Simulation summary

- HfWSi in No. 62, bismuth incorporated on the silicon sublattice, sublattice concentration 1/8: HSE06 substitution energy E_sub 3.84 eV
- Ti3Sn in No. 221, calcium incorporated on the tin sublattice, sublattice concentration 1/8: LDA electronic density of states near the Fermi level (within about 0.4 eV) 1.345 states/eV per atom
- Ru2FeAl in No. 166, gold incorporated on the ruthenium sublattice, sublattice concentration 1/16: HSE06 substitution energy E_sub 0.12 eV
- Li2CdTl in F-43m, (110) surface, 7.1 Å film: LDA work function Φ 4.09 eV
- Ba2N6BrCl in Pm: HSE06 heat of formation -0.91 eV per atom
- akimotoite (MgSiO3) in R-3, Zr substituting for Mg, 1 in 8: DD-r2SCANH calculated width of the largest electronic gap close to E_F 6.160 eV, calculated energy separation between the highest filled and lowest empty states 3.389 eV, total spin moment m_s of the cell 2 Bohr magnetons, maximum local spin moment 1.394 Bohr magnetons; vs experiment: undoped MgSiO3 (enstatite, Pbca): band gap 8.8 eV (300 K, normal-incidence specular reflectance)
- Au14CuIn in No. 38: SG4 electronic density of states near the Fermi level (within about 0.4 eV) 0.298 states/eV per atom
- BiTeS(001) in No. 12, 16.9 Å thick: PBEsol electron affinity χ 4.20 eV
- Sn2PtS6 in No. 12, sheet, 1L nanosheet: r2SCAN+D3(BJ) electron affinity χ 4.88 eV
- HfO2 in Pmn21, (100) surface, 8.5 Å film: MS1 electron affinity χ 1.89 eV; vs experiment: HfO2 (phase not stated): electron affinity 2.5 eV
- ScFeC2(100) in No. 129, 8.3 Å thick: HSE06 magnetic moment per atom 0.58 Bohr magnetons per atom
- La9In3C2 in No. 164, neutral nitrogen interstitial, 28-atom supercell: r2SCAN+SOC electronic density of states near the Fermi level (within about 0.4 eV) 0.617 states/eV per atom
- YSc2Cu, (110) film, about 8 Å thick (on the ordered crystal's own axes): PBEsol electronic density of states near the Fermi level (within about 0.2 eV) 1.425 states/eV per atom
- La2PtAl in R3m, (11-20) surface, 11.3 Å film: PBEsol work function Φ 3.33 eV
- PbCd2SeTe2(010) in No. 8, 4.5 Å thick: HSE06 calculated bandgap energy 2.57 eV
- TlHBr2 in I4/mcm, (100) surface, 14.7 Å film: HISS calculated lowest direct bandgap 3.915 eV
- Co2Ni3Cu2 in No. 107, neutral vacant cobalt site (next to 4 Co and 8 Ni), pure-element reservoirs, 35-atom supercell: r2SCAN+rVV10 (remark: doubtful: it includes the strain energy of another functional's geometry) defect formation enthalpy ΔH_f 1.91 eV
- CrCo4(110) in No. 87, 3.9 Å thick: HSE06 calculated bandgap energy 0.00 eV
- HfZrTi2As2 in Cmcm: r2SCAN cell parameter a 5.328 angstrom, b-axis lattice constant 14.77 angstrom, c 5.328 angstrom, crystallographic density D_x 8.165 g/cm3, mean nearest-neighbour distance 2.704 angstrom, mean separation ⟨d⟩ between hafnium and its 5 closest neighbors 2.771 angstrom
- Ba3CaFe2O9 in P-3m1, neutral Ca-on-Ba antisite (site 1 of 2), 30-atom cell: r2SCAN-L total spin moment m_s of the cell 0.000 Bohr magnetons, maximum local spin moment 2.243 Bohr magnetons
- In7GaP2As6 in No. 25, neutral gallium on the arsenic site (site 2 of 4), 32-atom supercell: r2SCAN (remark: doubtful: the moment doesn't fit the electron count, so bands are partly filled on this k-mesh) total spin moment m_s of the cell 0.593 Bohr magnetons, maximum local spin moment 0.107 Bohr magnetons
- SrV2O6 in C2/m, (110) surface, 6.7 Å film: LDA ionization potential 6.72 eV
- double perovskite Sr2GaTaO6 in No. 225, sulfur incorporated on the oxygen sublattice, sublattice concentration 1/18: PBEsol (remark: doubtful: the cell's symmetry or starting geometry may have kept it from a lower structure) substitution energy E_sub 4.12 eV
- MnB4, (010) film, about 11 Å thick: HSE06 (remark: doubtful) electronic density of states near the Fermi level (within about 0.2 eV) 0.103 states/eV per atom